formula; space group; theory; remark; energy of mixing ΔE_mix (reference states: MgCd4O5 and MgHg4O5, both in space group I4/m) [meV/atom]
Cd3 Hg1 Mg1 O5; Cm, No. 8; DFT-PBEsol; doubtful: the cell and its end members may not have kept one structure; 6.830